First-principles data

According to RPBE//rev-vdW-DF2, the reaction Ir(EtCp)(chd)* + O* → Ir(chd)* + cyclo[C(CH2CH3)(O)CHCHCHCH]* on Ir(100) (chd: 1,3-cyclohexadiene) (remark: an adsorbed state has a lower form, perhaps behind a barrier; DFT didn't follow the whole path) has a transition-state energy relative to the separately adsorbed reactants of 0.67 eV.